With PBEsol, we obtain for Rb5LiO6 (space group Imm2) a static dielectric constant κ of 6.